When LaPdGe2Si (#107) (ε_biax = +2% in the (100) plane, all other strains zero) is calculated with DFT-LDA (remark: doubtful), the strain energy per atom is 10.42 meV per atom.
When ZrNbN2 (#123) is calculated with GGA-PBEsol (remark: without LO-TO splitting), the maximum zone-center phonon frequency (no LO-TO splitting) is 532 cm-1.
When dicalcium silicide (#225) is calculated with PBEsol on HSE06 bands+SOC, the isotropic average of the electron mobility at T = 300 K is 150.5 cm²/Vs, the μe along the stress axis at 300 K is 150.5 cm²/Vs and the average electron mobility perpendicular to the stress at 300 K is 150.5 cm²/Vs.
When LiNaSO4 (#82) is calculated with GGA-PBEsol, the single-crystal elastic constant C33 is 46.00 GPa, the single-crystal elastic constant C44 is 14.46 GPa, the Voigt-Reuss-Hill Poisson ratio ν_VRH is 0.342, the polycrystalline P-wave velocity is 5.012 km/s, the transverse acoustic velocity vT in polycrystalline form is 2.455 km/s and the Debye temperature ΘD from the average sound velocity is 343.7 K.